DFT results

zincblende tantalum nitride
functional: MACE-MPA-0 (machine-learned potential)
energy relative to the WC type structure: 239.7 meV/atom